Calculated properties

Q: What does RPBE//rev-vdW-DF2 give for the reaction CH2CCCHCHCHCO* → CH2CCCHCHCHC* + O* on Rh(211) (remark: not checked against measurements)?
A: The reaction energy with each species adsorbed separately is -0.33 eV.